First-principles data

DFT-PBEsol gives S-for-Cu substitution at the Σ5 (310)[001] STGB of θ-CuAl₂ (one solute per 0.91 nm² of boundary area) (remark: not checked against measurements; the solute relaxes over 1 Å off that site) an E_seg at the most stable segregation site, relative to a substitutional site in bulk CuAl₂ (negative if bound) of -0.95 eV. DFT-r2SCAN predicts that Al substituting for Cu at the metastable form of the coincidence interface of Al-terminated θ-CuAl2(001) with Ta-terminated WC-type TaN(0001) (substituting on the most open Cu site, one antisite atom per 1.08 nm², matched at 3:15 surface cells, rotated by 15°, TaN strained by 0.1% and -3.7%) (remark: not checked against measurements; an idealized interface, with no sites tried inside the TaN; the clean interface may be only metastable) has a solute segregation energy, referenced to a substitutional site in bulk CuAl₂ (negative values favour segregation) of -1.08 eV.